{"compound": "α-cristobalite SiO2(101) with 4.9 single Si-OH groups per nm²", "system": "reaction O-Hf(NEtMe)3* + N2H4 → O-Hf(NEtMe)2(NHNH2)* + HNEtMe (co-reactant's ligand exchange; following O-H* + Hf(NEtMe)4 → O-Hf(NEtMe)3* + HNEtMe; the grafted Hf is bonded to one O and one OH of the surface), slab model with a 1.63 nm² lateral cell", "method": "r2SCAN+rVV10", "transition-state interatomic distance of the H–N bond made in the reaction [angstrom]": 1.36, "transition-state interatomic distance of the Hf–N bond made in the reaction [angstrom]": 2.30, "transition-state interatomic distance of the N–H bond broken in the reaction [angstrom]": 1.26, "transition-state interatomic distance of the Hf–N bond broken in the reaction [angstrom]": 2.25, "lower bound on the size of the imaginary frequency along the reaction coordinate at the TS [cm-1]": 1220}
{"compound": "a-Si3N4 with 4.3 NH2/nm² and 4.3 NH/nm²", "system": "reaction N-H* + SiH2(NEt2)2 → N-SiH2(NEt2)* + HNEt2 (SiH2(NEt2)2 = bis(diethylamino)silane), 2.33 nm² of surface per supercell", "method": "r2SCAN+rVV10", "remark": "one patch of a glass that a learned potential made; the slab has a lower form", "d_TS(H–N) of the bond formed in the reaction [angstrom]": 1.34, "d_TS(Si–N) of the bond formed in the reaction [angstrom]": 1.91, "N–H separation at the saddle point for the bond that breaks [angstrom]": 1.31, "Si–N separation at the saddle point for the bond that breaks [angstrom]": 1.91, "lower bound for the imaginary normal-mode frequency of the first-order saddle point [cm-1]": 1369, "zero-point energy correction to the transition-state energy relative to the separated reactants [eV]": -0.03}
{"compound": "clean (100) surface of TiN", "system": "reaction toluidine → C7H8N* + H* (by N-H scission, with the H going to the surface's N; toluidine = p-toluidine), 1.16 nm² of surface per supercell", "method": "r2SCAN+rVV10", "d_TS(H–N) of the bond formed in the reaction [angstrom]": 1.25, "N–H separation at the saddle point for the bond that breaks [angstrom]": 1.39, "lower bound for the imaginary normal-mode frequency of the first-order saddle point [cm-1]": 1216}